crystal	system	functional	remark	Gibbs free energy barrier at 25 °C (largest rise from the reactants or any preceding minimum) [kJ mol⁻¹]	log10 of the pseudo-first-order Eyring rate constant per bond in s⁻¹ at 25 °C and 1 mol/L preassociated etchant
HF-induced splitting of Si(OH)3-OSi(OSiH3)3 (SiO2 model cluster) at its Si–O bond with H3O⁺ as co-reactant under aqueous conditions	3 extra explicit H2O, [preassociated etchant] = 1 M, associative mechanism	r2SCAN-D4/SMD//B3LYP-D4	this method missed its lab check	58.4	2.6